Computed values

Task: estimate the r²SCAN result for Ag2CuAsS4 (C2).
Answer: lattice thermal conductivity κ_a at 300 K from r2SCAN BTE calculations 0.33 W/m·K, b-axis lattice thermal conductivity at 300 K from the Boltzmann transport equation with r2SCAN 0.35 W/m·K, κ_L,c(300 K) from DFT (r2SCAN) + phonon BTE 0.32 W/m·K, Λ at κ_cum/κ_L = 0.5 (r2SCAN phonon BTE, 300 K) 6.3 nm, r2SCAN-BTE orientationally averaged lattice thermal conductivity at 300 K in the isotopically pure limit 0.34 W/m·K and four-phonon contribution to the total scattering rate of heat-carrying phonons at 300 K (BTE, r2SCAN) 30.0 %

Q: What does r²SCAN give for Tl2Ba2Mg11Sb2F34 (P-1)?
A: The lattice thermal conductivity κ_a at 300 K from r2SCAN BTE calculations is 1.25 W/m·K, the b-axis lattice thermal conductivity at 300 K from the Boltzmann transport equation with r2SCAN is 1.31 W/m·K, the κ_L,c(300 K) from DFT (r2SCAN) + phonon BTE is 1.17 W/m·K, the Λ at κ_cum/κ_L = 0.5 (r2SCAN phonon BTE, 300 K) is 10.5 nm, the r2SCAN-BTE orientationally averaged lattice thermal conductivity at 300 K in the isotopically pure limit is 1.23 W/m·K and the four-phonon contribution to the total scattering rate of heat-carrying phonons at 300 K (BTE, r2SCAN) is 13.0 %.

Task: estimate the r²SCAN result for BeSiP2 (I-42d).
Answer: lattice thermal conductivity κ_a at 300 K from r2SCAN BTE calculations 124.00 W/m·K, b-axis lattice thermal conductivity at 300 K from the Boltzmann transport equation with r2SCAN 124.00 W/m·K, κ_L,c(300 K) from DFT (r2SCAN) + phonon BTE 131.02 W/m·K, Λ at κ_cum/κ_L = 0.5 (r2SCAN phonon BTE, 300 K) 639.0 nm, r2SCAN-BTE orientationally averaged lattice thermal conductivity at 300 K in the isotopically pure limit 128.64 W/m·K and four-phonon contribution to the total scattering rate of heat-carrying phonons at 300 K (BTE, r2SCAN) 5.0 %

Q: What does r²SCAN give for Cu2CdSiSe2S2 (C2)?
A: The lattice thermal conductivity κ_a at 300 K from r2SCAN BTE calculations is 3.03 W/m·K, the b-axis lattice thermal conductivity at 300 K from the Boltzmann transport equation with r2SCAN is 3.41 W/m·K, the κ_L,c(300 K) from DFT (r2SCAN) + phonon BTE is 3.51 W/m·K, the Λ at κ_cum/κ_L = 0.5 (r2SCAN phonon BTE, 300 K) is 125.2 nm, the r2SCAN-BTE orientationally averaged lattice thermal conductivity at 300 K in the isotopically pure limit is 3.31 W/m·K and the four-phonon contribution to the total scattering rate of heat-carrying phonons at 300 K (BTE, r2SCAN) is 15.0 %.

Task: estimate the r²SCAN result for CuV3O8 (P-1) (remark: without scattering by spins).
Answer: lattice thermal conductivity κ_a at 300 K from r2SCAN BTE calculations 7.96 W/m·K, b-axis lattice thermal conductivity at 300 K from the Boltzmann transport equation with r2SCAN 6.54 W/m·K, κ_L,c(300 K) from DFT (r2SCAN) + phonon BTE 5.40 W/m·K, r2SCAN-BTE orientationally averaged lattice thermal conductivity at 300 K in the isotopically pure limit 6.97 W/m·K and r2SCAN-BTE phonon thermal conductivity at 300 K, maximised over all directions 8.60 W/m·K

Task: estimate the r²SCAN result for YAsO4 (P21/c).
Answer: lattice thermal conductivity κ_a at 300 K from r2SCAN BTE calculations 3.10 W/m·K, b-axis lattice thermal conductivity at 300 K from the Boltzmann transport equation with r2SCAN 3.01 W/m·K, κ_L,c(300 K) from DFT (r2SCAN) + phonon BTE 3.34 W/m·K, Λ at κ_cum/κ_L = 0.5 (r2SCAN phonon BTE, 300 K) 11.3 nm, r2SCAN-BTE orientationally averaged lattice thermal conductivity at 300 K in the isotopically pure limit 3.15 W/m·K and four-phonon contribution to the total scattering rate of heat-carrying phonons at 300 K (BTE, r2SCAN) 7.0 %

Task: estimate the r²SCAN result for M-YTaO4 (C2/c).
Answer: lattice thermal conductivity κ_a at 300 K from r2SCAN BTE calculations 6.45 W/m·K, b-axis lattice thermal conductivity at 300 K from the Boltzmann transport equation with r2SCAN 4.37 W/m·K, κ_L,c(300 K) from DFT (r2SCAN) + phonon BTE 6.35 W/m·K, Λ at κ_cum/κ_L = 0.5 (r2SCAN phonon BTE, 300 K) 22.2 nm, r2SCAN-BTE orientationally averaged lattice thermal conductivity at 300 K in the isotopically pure limit 5.64 W/m·K and four-phonon contribution to the total scattering rate of heat-carrying phonons at 300 K (BTE, r2SCAN) 5.1 %

Task: estimate the r2SCAN+rVV10 result for NiPSe3 (C2/m) (remark: without scattering by spins).
Answer: lattice thermal conductivity κ_a at 300 K from r2SCAN BTE calculations 11.21 W/m·K, b-axis lattice thermal conductivity at 300 K from the Boltzmann transport equation with r2SCAN 10.36 W/m·K, κ_L,c(300 K) from DFT (r2SCAN) + phonon BTE 2.34 W/m·K, r2SCAN-BTE orientationally averaged lattice thermal conductivity at 300 K in the isotopically pure limit 7.89 W/m·K and maximum over directions of the lattice thermal conductivity (LTC) at 300 K using r²SCAN with a dispersion correction 11.2 W/m·K